First-principles data

Task: estimate the r2SCAN result for zinc blende Al0.67Sc0.33N with Ge on 18.8% of the cation sites and compensating vacancies on 6.25% of the cation sites (stress-free, one quasi-random Al20Sc16Ge9N48 cell) (remark: not checked against measurements).
Answer: energy difference from the wurtzite phase, E − E<sub>wurtzite</sub> 94.6 meV per formula unit

Q: What does HSE06 on r2SCAN+rVV10 geometries give for rock salt GaN with Be on 2.08% of the cation sites and O on 2.08% of the anion sites (stress-free, one quasi-random Ga47BeN47O cell) (remark: the same calculation in r2SCAN+rVV10 missed its lab check)?
A: The energy difference from the wurtzite phase, E − E<sub>wurtzite</sub> is 939.7 meV per formula unit.

Task: estimate the HSE06 on r2SCAN+rVV10 geometries result for magnesium and hafnium co-doped zinc blende AlN, 25 at.% Mg and 25 at.% Hf on the cation sublattice (stress-free, one quasi-random Al24Mg12Hf12N48 cell) (remark: not checked against measurements).
Answer: energy difference from the wurtzite phase, E − E<sub>wurtzite</sub> 99.6 meV per formula unit

Task: estimate the PBEsol result for In-doped zinc-blende AlN (25% of cations replaced) (stress-free, one quasi-random Al36In12N48 cell) (remark: not checked against measurements).
Answer: energy difference from the wurtzite phase, E − E<sub>wurtzite</sub> -17.9 meV per formula unit

Q: What does LDA give for layered hexagonal (held flat) AlN with Ca on 16.7% of the cation sites and Hf on 16.7% of the cation sites (stress-free, one quasi-random Al32Ca8Hf8N48 cell) (remark: not checked against measurements)?
A: The energy difference from the wurtzite phase, E − E<sub>wurtzite</sub> is 111.0 meV per formula unit.

Q: What does PBEsol give for Al<sub>0.75</sub>Sc<sub>0.25</sub>N:Gd (12.5 cat%), layered hexagonal structure with the layers fixed flat (stress-free, one quasi-random Al30Sc12Gd6N48 cell) (remark: not checked against measurements)?
A: The energy difference from the wurtzite phase, E − E<sub>wurtzite</sub> is 95.3 meV per formula unit.

Task: estimate the LDA result for (Ti, C)-codoped rock-salt Al<sub>0.67</sub>Sc<sub>0.33</sub>N with 2.08% of the cations replaced by Ti and 2.08% of the anions by C (stress-free, one quasi-random Al31Sc16TiCN47 cell) (remark: the same calculation in r2SCAN+rVV10 missed its lab check).
Answer: energy difference from the wurtzite phase, E − E<sub>wurtzite</sub> -4.7 meV per formula unit

Q: What does HSE06 on r2SCAN+rVV10 geometries give for rock salt GaN with In on 16.7% of the cation sites (stress-free, one quasi-random Ga40In8N48 cell) (remark: the same calculation in r2SCAN+rVV10 missed its lab check)?
A: The energy difference from the wurtzite phase, E − E<sub>wurtzite</sub> is 897.5 meV per formula unit.